According to SevenNet-l3i5 (machine-learned potential), Y2NiZn (Fm-3m) has an enthalpy of formation of -0.35 eV atom⁻¹.

According to MACE-MPA-0 (machine-learned potential), Cu<sub>5</sub>CoTi<sub>6</sub> (C2/m) (remark: doubtful: it relaxed to a cell whose proportions differ from the given one's by over 8%) has an enthalpy of formation of -0.11 eV atom⁻¹.

According to r²SCAN, Ga<sub>2</sub>Cu<sub>3</sub>NiHf<sub>2</sub> (P3m1) has an enthalpy of formation of -0.40 eV atom⁻¹.

At the r²SCAN level, Zn<sub>4</sub>HgTe<sub>5</sub> (Imm2) shows an enthalpy of formation of -0.48 eV atom⁻¹.

According to SOGGA, Hf2TiSnTe6S2 (P2/m) (remark: doubtful: it includes the strain energy of another functional's geometry) has an enthalpy of formation of -0.72 eV atom⁻¹.

At the SevenNet-0 (machine-learned potential) level, SnGe<sub>4</sub>CSi<sub>2</sub> (P1) shows an enthalpy of formation of 0.21 eV atom⁻¹.

According to SevenNet-l3i5 (machine-learned potential), cerium gallate (R3̄c, No. 167) has an enthalpy of formation of -2.56 eV atom⁻¹.

At the PET-MAD-S 1.6 (machine-learned potential) level, V4AuAlC2 (P-6m2) shows an enthalpy of formation of -0.53 eV atom⁻¹.

At the r²SCAN level, Ni<sub>3</sub>Pt<sub>2</sub>CoFe (P2/m) (remark: doubtful: it includes the strain energy of another functional's geometry) shows an enthalpy of formation of -0.03 eV atom⁻¹.

At the HSE level, Ta2Nb4CN5 (C2/m) (remark: doubtful: it includes the strain energy of another functional's geometry) shows an enthalpy of formation of -1.15 eV atom⁻¹.

At the GGA-PBEsol level, Pt<sub>5</sub>Ru (Amm2) shows an enthalpy of formation of 0.09 eV atom⁻¹.

At the HSE06+D3(BJ) level, NbZr<sub>2</sub>Te<sub>6</sub> (C2/m) (remark: doubtful: it includes the strain energy of another functional's geometry) shows an enthalpy of formation of -0.79 eV atom⁻¹.

At the HSE level, CoNiInSb (P21) (remark: doubtful: it includes the strain energy of another functional's geometry) shows an enthalpy of formation of 0.17 eV atom⁻¹.

According to MACE-MPA-0 (machine-learned potential), Al<sub>2</sub>RhIr (Fm-3m) has an enthalpy of formation of -1.03 eV atom⁻¹.

At the optB88-vdW level, LiNaCs<sub>2</sub>Ge<sub>2</sub>F<sub>12</sub> (C2) (remark: doubtful: it includes the strain energy of another functional's geometry) shows an enthalpy of formation of -2.90 eV atom⁻¹.

According to r²SCAN, Ga<sub>3</sub>V<sub>4</sub>Ta (Immm) has an enthalpy of formation of -0.21 eV atom⁻¹.